DFT results

At the RPBE//r2SCAN+rVV10 level, the etch reaction SnF4(s) + 2 CH3OH(g) → SnF2(OCH3)2(g) + 2 HF(g) of SnF₄ in its bulk form [I4/mmm] (remark: only r2SCAN+rVV10 has a lab check's verdict) shows an overall reaction energy per atom removed of 0.87 eV.
According to HSE06-D3(BJ)//r2SCAN+rVV10, the etch reaction BaF2(s) + H2(g) → BaHF(g) + HF(g) of bulk BaF2 [Fm-3m] (remark: only r2SCAN+rVV10 has a lab check's verdict) has an overall reaction energy per atom removed of 6.24 eV.
At the rev-vdW-DF2//r2SCAN+rVV10 level, the etch reaction LaCl3(s) + 2 CH3OH(g) → LaCl(OCH3)2(g) + 2 HCl(g) of bulk LaCl3 [P63/m] (remark: only r2SCAN+rVV10 has a lab check's verdict) shows an overall reaction energy per atom removed of 4.04 eV.
At the r2SCAN+rVV10 level, the etch reaction PbF2(s) + HCOOH(g) → PbF(HCOO)(g) + HF(g) of PbF₂ in its bulk form [Fm-3m] shows an overall reaction energy per atom removed of 2.28 eV.